First-principles data

At the HSE06 hybrid DFT level, Ni substituting for Pd in Pd$_{6}$S (No. 163) (1 in 36) (remark: doubtful: it includes the strain energy of another functional's geometry) shows an energy of substitution of 0.49 eV. According to DFT-LDA, zirconium diphosphate (ZrP$_{2}$O$_{7}$) (No. 58) has a theoretical smallest direct gap of 4.225 eV. According to r2SCAN meta-GGA, a neutral vacancy on the La sublattice in LaRhGa$_{5}$ (No. 123) (28-atom cell, from the pure elements) has a ΔE$_{f}$ of 3.53 eV. At the HSE06 hybrid DFT level, Ge substituting for P (site 4 of 8) in Ga$_{5}$Al$_{3}$P$_{8}$ (No. 8) (1 in 16) (remark: doubtful) shows a theoretical largest gap near E$_{F}$ of 1.448 eV, a net magnetic moment of the simulation cell (spin only) of 0.000 μB and a largest atomic spin magnetic moment of 0.000 μB. According to MVS, Y substituting for U in UTl3 (Pm-3m) (1 in 8) has an electronic DOS in a window of about ±0.4 eV centered on the Fermi energy of 0.461 states/eV per atom, a spin polarisation near the Fermi level of 2.98 %, a net magnetic moment of the simulation cell (spin only) of 2.569 μB and a largest atomic spin magnetic moment of 2.821 μB. According to HSE06+D3(BJ), a two-dimensional (2D) nanosheet of Hf$_{3}$VS$_{4}$Se$_{4}$ (No. 6) (1 layer) has an ionisation energy of 6.23 eV. According to r2SCAN+rVV10, the (10$\bar{1}$0) D019 Ni$_{3}$Sn surface (4.5 Å film) has an electronic DOS in a window of about ±0.2 eV centered on the Fermi energy of 1.636 states/eV per atom. According to HISS+SOC, Rb2PtTe2 (Immm) has a theoretical E$_{gap}$ of 1.83 eV. At the N12 level, Pd substituting for Co (next to 6 Co, 1 Mg and 7 Ti) in MgTi3Co4 (R-3m) (1 in 16) shows an electronic DOS in a window of about ±0.4 eV centered on the Fermi energy of 0.875 states/eV per atom, a spin polarisation near the Fermi level of 15.90 %, a net magnetic moment of the simulation cell (spin only) of 7.474 μB and a largest atomic spin magnetic moment of 0.752 μB. According to DFT-LDA, a neutral Sb interstitial in In$_{5}$P$_{4}$Sb (No. 8) (30-atom cell, from the pure elements) (remark: doubtful: it includes the strain energy of another functional's geometry) has a ΔE$_{f}$ of 2.77 eV. At the HSE06 hybrid DFT level, CaRh$_{3}$Ge$_{2}$ (No. 191) shows a cell volume per atom of 17.0 Å³/atom. According to HSE06 hybrid DFT, the (0001) La$_{2}$Pd$_{6}$B surface (No. 166) (20.5 Å film) has a workfunction of 3.80 eV. At the r2SCAN meta-GGA level, Hf$_{3}$Nb$_{6}$Al$_{5}$Hg (No. 26) (far pair) shows an electronic DOS in a window of about ±0.4 eV centered on the Fermi energy of 0.704 states/eV per atom and a pairwise interaction energy ΔE$_{int}$ (positive = repulsive) of -0.026 eV. At the GGA-PBEsol level, Hg substituting for Ag in Rb$_{2}$AgFeF$_{6}$ (No. 225) (1 in 4) (remark: not the ground state; doubtful) shows a net magnetic moment of the simulation cell (spin only) of 19 μB. According to GGA-PBEsol, Sn2SeSO10 (C2) has a G$_{Hill}$ of 28.17 GPa, a modulus of elasticity (Hill average) of 72.63 GPa, a highest Γ-point phonon frequency of the simulation cell of 1057 cm⁻¹, an enthalpy of mixing ΔH$_{mix}$ from the C2/c end members SnSO$_{5}$ and SnSeO$_{5}$ of 4.921 meV/atom, a Poisson's ratio from the Hill-averaged bulk and shear moduli of 0.289 and a v$_{L}$ (polycrystal) of 4.668 km/s. At the TM level, Ti substituting for Ge in rhombohedral germanium monotelluride (1 in 16) shows a net magnetic moment of the simulation cell (spin only) of 2.002 μB and a largest atomic spin magnetic moment of 1.381 μB. At the r2SCAN meta-GGA level, Ta$_{2}$NbW$_{3}$ (No. 12) shows a lattice constant a of 4.560 Å, a b-axis lattice constant of 13.69 Å and a lattice parameter c of 6.452 Å. At the TM level, Nb$_{8}$CN$_{4}$ (No. 123) shows an electronic DOS in a window of about ±0.4 eV centered on the Fermi energy of 0.583 states/eV per atom. At the HISS+SOC level, the (110) MgTaPt$_{2}$ surface (No. 123) (6.1 Å film) shows a workfunction of 4.46 eV. At the r2SCAN meta-GGA level, the (001) surface of Ag8In (I4/mmm) (6.2 Å film) shows a workfunction of 4.23 eV. According to r2SCAN meta-GGA, the (10$\bar{1}$1) ilmenite-type magnesium metatitanate surface (12.5 Å film) has an ionisation energy of 6.50 eV. According to PBEsol+D3(BJ), SbSe$_{2}$ (No. 166) (remark: doubtful: it includes the strain energy of another functional's geometry) has a formation energy of -0.13 eV per atom. According to HSEsol, a Pd_Ni center in Fe2PtNiN (P4/mmm, No. 123) (1-in-6 replacement) has a net magnetic moment of the simulation cell (spin only) of 40.03 μB and a largest atomic spin magnetic moment of 3.257 μB. At the GGA-PBEsol level, VRh (No. 10) shows a formation energy of -0.39 eV per atom.